Computed values

crystal, space group, case, method, remark, result
Co5Ga3, Cmmm, -, r²SCAN, -, lowest antisite pair formation energy 0.09 eV
Ra4SrHf5O15, R-3m, -, HSE, -, calculated energy gap 5.22 eV
Sn4TeS3, Pm, (100) slab, r2SCAN+rVV10, -, surface formation energy 0.32 J m-2
Zr6C5, C2/m, Ga at infinite dilution, r²SCAN, -, heat of solution of gallium on the carbon sublattice 1.48 eV; enthalpy of solution of Ga substituting for C at the solubility limit 2.79 eV; misfit volume of substitutional gallium on the carbon sublattice 12.9 Å³
MgIn2Se4, R-3m, -, r²SCAN, -, r2SCAN-calculated ε_inf 6.34
Mn2RuSn3, Cmmm, -, r²SCAN, -, maximum on-site magnetic moment 3.56 μB; spontaneous magnetization 0.00 T; absolute DOS spin polarization at E_F 0.00 %; energy gain of the FM state over the most stable alternative spin configuration -54 meV per magnetic atom
Cs2NaRhF6, Fm-3m, (111) slab, "HSE06, as a correction to r2SCAN+rVV10", about 1.7 eV more on a face of like energy, E_vac − E_VBM (HSE06) 5.50 eV; electron affinity (EA) from the HSE06 hybrid functional 1.07 eV
Lu5Ge3, P63/mcm, (10-11) slab, r²SCAN, -, surface formation energy 1.51 J m-2
VSiO3, C2/c, (110) slab, "PET-MAD, on structures that it relaxed and DFT didn't", "on (110), next to V", "N2 dissociation barrier from the adsorbed state, with energies and relaxed structures from a machine-learned interatomic potential 2.28 eV; transition-state energy for N2 dissociation (MLIP energies and geometries) -0.18 eV; E_ads(dissociated N2, adjacent fragments, MLIP//MLIP) -1.11 eV"
CaAg24Mg7F48, P-1, -, r²SCAN, -, compression modulus 59 GPa
MgCd8Zn23Te32, P-42m, -, HSE, -, calculated energy gap 2.09 eV
Y4Sn2C, I4/mmm, -, r²SCAN, -, shear modulus 47 GPa; Young modulus 116 GPa
CsNd2Ag3Te5, Cmcm, (011) slab, r2SCAN+rVV10, -, surface formation energy 0.45 J m-2
Ca3AuN, Pnma, (010) surface, r²SCAN, -, surface formation energy 0.70 J m-2
CaZn10Al2, Fmmm, -, r²SCAN, -, compression modulus 81 GPa
NbOCl2, Immm, without spin polarization, r²SCAN, -, volume 22.7 Å^3/atom
CaLaBi, I4/mmm, -, r²SCAN, -, calculated density 6.39 g/cc; decomposition energy ΔE_d (compound minus competing phases) 5 meV atom⁻¹; cohesive energy (E_coh) 3.69 eV per atom; electronic density of states at the Fermi level N(E_F) 0.47 per eV per atom
BaPr2PdO5, P4/mbm, (101) slab, r²SCAN, 4f levels left out, IP 4.02 eV
NaMgSb, P4/nmm, neutral Mg vacancy, r2SCAN+rVV10, -, vacancy-induced change in total magnetic moment 0.75 μB
Rb2ZnTe2, Ibam, -, r²SCAN, -, shear modulus 8 GPa; Young modulus 21 GPa
Ba3SnO5, I4/mcm, (112) surface, r²SCAN, -, surface formation energy 0.69 J m-2
MnPt2Se6, C2/m, -, HSE, -, calculated energy gap 0.00 eV
Nb2GaC MAX phase, P63/mmc, (0001) slab, the study of adsorption in HSE06+D4 (starting from r2SCAN's structures), -, H adsorption energy (HSE06+D4) -1.45 eV
SrZr7SbO16, P1, -, r2SCAN0, -, calculated minimum vertical gap between the valence and conduction bands 3.51 eV; calculated density 5.74 g/cc; decomposition energy ΔE_d (compound minus competing phases) 107 meV atom⁻¹
FeRhSb6, C2/m, -, r²SCAN, -, compression modulus 85 GPa
FeSi4P4, P1, -, r²SCAN, -, volume 15.9 Å^3/atom
MgCdZn2Te4, I-42m, -, r²SCAN, -, calculated density 5.13 g/cc; decomposition energy ΔE_d (compound minus competing phases) 16 meV atom⁻¹; cohesive energy (E_coh) 2.53 eV per atom
LiV2N3, Cmcm, -, r²SCAN, the magnetic order is undecided, net magnetization 0.00 μ_B/atom
Y2IrO6, P21/c, -, r²SCAN, -, ΔH_f -2.47 eV per atom
In2SnS, I-42d, -, r2SCAN+rVV10, -, shear modulus 17 GPa; Young modulus 46 GPa
Hf5C4O, C2/m, (201) slab, r²SCAN, -, surface formation energy 2.12 J m-2
Li2BaZn, R3m, -, rev-vdW-DF2, -, ΔH_f -0.09 eV per atom